Calculated properties

crystal & symmetry & theory & calculated VBM–CBM gap [eV] & lab value \\
\hline
Pt$_{2}$HfO$_{6}$ & P$\bar{3}$1m & r²SCAN+U & 2.0 & - \\
TlRuI$_{3}$ & Pnma & HSE06 & 1.9 & - \\
Hf2Ta2O9 & P2/m & HSE06 & 4.2 & - \\
Hf4TiSn3O16 & P1 & HSE06 & 4.8 & - \\
RuIrSi & Pnma & HSE06 & 0.0 & - \\
Cd$_{2}$InAlSb$_{2}$Te$_{2}$ & C2 & DD-r²SCANH with spin-orbit coupling & 1.2 & - \\
ZnInPTe & R3m & r²SCANh & 1.4 & - \\
Na$_{3}$In$_{2}$Hf$_{4}$N$_{8}$F & P$\bar{3}$m1 & HSE06 & 3.7 & - \\
BaOs$_{4}$B$_{4}$ & P4$_{2}$/n & r2SCAN & 0.0 & - \\
Cu$_{2}$CdTiTe$_{4}$ & P$\bar{4}$2m & r²SCANh & 1.0 & - \\
W$_{3}$NiZn$_{2}$C & Fd$\bar{3}$m & r2SCAN & 0.0 & - \\
CuNiO$_{2}$ & I4$_{1}$/amd & HSEsol & 2.9 & CuNiO2 (phase not stated): band gap 2.4 eV (sol-gel film on p-Si) \\
V$_{6}$PdBe & Pm$\bar{3}$ & r2SCAN & 0.0 & - \\
GaAlSb$_{2}$ & P$\bar{4}$m2 & HSEsol & 1.1 & - \\
ZnBe$_{15}$O$_{16}$ & P3m1 & HSE06 & 7.9 & - \\
VMo$_{8}$Fe & R3m & r2SCAN & 0.0 & - \\